A top Ti atom (originally bonded to 5 O) carrying 1 SCH3 (the surface has 1 H on its O atoms) on clean rutile TiO$_{2}$(110) surface (surface unit cell of 1.15 nm²) was studied in r²SCAN+rVV10 (remark: sensitive to the slab's thickness), where its Bader charge q of the titanium atom equals 2.25 e, its total net charge on the ligands (Bader) equals -0.38 e, its outward movement of the Ti atom equals 0.39 Å, its shortest Ti–surface bond length equals 1.95 Å and its remaining back-bond count of the Ti atom to the surface equals 5.